Computed values

| formula | symmetry | case | theory | result | experiment |
|---|---|---|---|---|---|
| SbScO3 | R3m | - | HSE06 | computed smallest direct gap 4.782 eV | - |
| Pb7S3SeTe3 | R3m | -4.5% (10-10) biaxial strain | HSE06 | computed smallest direct gap 0.618 eV | - |
| ZnSiO3 | Pmma | - | vdW-DF-C09 | computed smallest direct gap 2.839 eV | - |
| XeF4 | I4/m | at 4 GPa | rVV10 | computed smallest direct gap 2.784 eV | - |
| AgAlTe2 | I-42d | +1.5% (100) biaxial strain | PBEsol | computed smallest direct gap 1.057 eV | unstrained AgAlTe2 (chalcopyrite, I-42d): band gap = 2.2 eV |
| Cu2B2S3Se | Pc | -1.5% uniaxial strain along [100] | HSE06 | computed smallest direct gap 2.494 eV; median energy of the optical transitions 6.671 eV | - |
| Cu2ZnCdGa2S6 | P1 | -1.2% (001) biaxial strain | DD-RSH-CAM | computed smallest direct gap 2.263 eV | - |
| Y2CN2O2 | P63/mmc | - | DD-r²SCANH | computed smallest direct gap 6.062 eV | - |